monoclinic SnCdSSe in P2/m was studied in DFT (PBEsol), where its R at 589 nm equals 41.55 %, its refractive index at 589 nm equals 3.674, its refractive index at 193 nm equals 0.996 and its k at 193 nm equals 1.871.
As measured, PbTe (Fm-3m) has a refractive index of 5.5 (at 10600 nm, 298 K). B2 PbTe was studied in DFT (PBEsol), where its R at 589 nm equals 62.42 %, its refractive index at 589 nm equals 4.168, its k at 589 nm equals 4.202, its refractive index at 193 nm equals 0.770 and its k at 193 nm equals 2.130.
tetragonal Zr$_4$NbGa$_3$ in I4/mmm was studied in SG4, where its R at 589 nm equals 61.62 %, its refractive index at 589 nm equals 4.308, its k at 589 nm equals 4.089, its refractive index at 193 nm equals 1.195 and its k at 193 nm equals 2.267.
hexagonal Sc$_6$Bi$_2$P in P$\bar{6}$2m was studied in r2SCAN meta-GGA, where its R at 589 nm equals 41.36 %, its refractive index at 589 nm equals 2.340, its k at 589 nm equals 2.192, its refractive index at 193 nm equals 1.164 and its k at 193 nm equals 2.242.
monoclinic InTeS in P2$_1$/c was studied in DFT (PBEsol), where its R at 589 nm equals 38.10 %, its refractive index at 589 nm equals 2.556, its k at 589 nm equals 1.968, its refractive index at 193 nm equals 1.522 and its k at 193 nm equals 2.210.
CaMoO3 in I4/mcm was studied in DFT (PBEsol), where its R at 589 nm equals 60.47 %, its refractive index at 589 nm equals 0.333, its k at 589 nm equals 1.262, its refractive index at 193 nm equals 2.144 and its k at 193 nm equals 0.440.
Within r²SCAN+D3(BJ), trigonal Ta$_2$HfS$_2$Se$_4$ in P3m1 is found to have a R at 589 nm of 25.77 %, a refractive index at 589 nm of 2.918, a k at 589 nm of 0.611, a refractive index at 193 nm of 2.216 and a k at 193 nm of 1.981.
Within r²SCAN+rVV10, SnMgSe2 in Pmmn is found to have a R at 589 nm of 44.58 %, a refractive index at 589 nm of 4.031, a refractive index at 193 nm of 1.572 and a k at 193 nm of 1.546.